First-principles data

| Formula | Symmetry | Case | Functional | Electron affinity [eV] |
|---|---|---|---|---|
| NaBeP | P4/nmm | (100) surface, 9.4 Å film | PBEsol | 2.51 |
| ordered Ba$_{0.5}$Sr$_{0.5}$Se$_{0.5}$Te$_{0.5}$ | R3m | (11-20) surface, 11.6 Å film | HSEsol | 2.21 |
| Ca$_2$ZrO$_4$ | Pbam | (010) surface, 4.9 Å film | HSEsol | 1.23 |
| ordered CaSe$_{0.8}$Te$_{0.2}$ | I4/m | (001) surface, 6.0 Å film | r2SCAN | 2.35 |